Calculated properties

## single Mo adatom on Cu(111) with Ni in a quarter of its top layer
r²SCAN+rVV10 results
remark: the added element's arrangement is assumed
distance to the nearest Ni atom (at its lowest site): 2.32 Å
height above the clean surface's outermost atom (at its lowest site): 1.93 Å
Bader charge (at its lowest site): 0.42 e
magnitude of its Hirshfeld spin moment (at its lowest site): 3.84 μB